Computed values

Mn4Fe2GeSi (P-4m2, No. 115), under 8 GPa by DFT (LDA) (remark: doubtful) -> computed Eg 0.0 eV
CdO (Fm-3m) by HISS -> computed Eg 1.9 eV; vs measured: optical gap 2.1 eV (mostly optical values, may exceed electronic gap)
BaWSe4 (I4_1/amd, No. 141), +1% equibiaxial strain in (001) by hybrid DFT (HSE06) -> computed Eg 1.7 eV
Ga3SiCN3 (Pm, No. 6) by hybrid DFT (HSE06) -> computed Eg 3.8 eV
Cd4SSe3 (Pm, No. 6) by hybrid DFT (HSE06) -> computed Eg 1.6 eV
rock-salt zirconium nitride (Fm-3m, No. 225), uniaxial strain ∥ [001]: +1.2% by DFT-PBEsol -> computed Eg 0.0 eV; vs measured: unstrained ZrN (NaCl type, Fm-3m): band gap 0 eV (a metal, no gap)
MgSn2 (C2/c, No. 15), same cell size and shape as MgIn2 by N12 -> computed Eg 0.0 eV
Ga2O3 (Ia-3) by DD-RSH-CAM -> computed Eg 5.8 eV; vs measured: Ga2O3 (C2/m): band gap 4.9 eV (bulk)
LiNbO3-type lithium tantalate, uniaxial strain ∥ [0001]: +3% by DFT (LDA) -> computed Eg 3.7 eV; vs measured: unstrained LiTaO3 (R3c): band gap 4.7 eV
GeTiO4 (Cc, No. 9), (100) in-plane biaxial strain of +2%, no out-of-plane cell relaxation by evGW0@PBEsol -> computed Eg 7.4 eV
SrCdZn (P4/nmm, No. 129) by hybrid DFT (HSE06) -> computed Eg 0.0 eV
Sn2Ge2STe2Se (Pm) by evGW0@PBEsol -> computed Eg 0.7 eV
SrHfF6 (Fm-3m, No. 225), starting from the R-3 structure by hybrid DFT (HSE06) -> computed Eg 9.3 eV
K2NaCuF6 (Fm-3m, No. 225) by hybrid DFT (HSE06) -> computed Eg 4.1 eV
Pb3HgSe2Te2 (R-3m) by HSE03 -> computed Eg 0.6 eV
Ce2O2Se (P-3m1) by LDA+U -> computed Eg 1.4 eV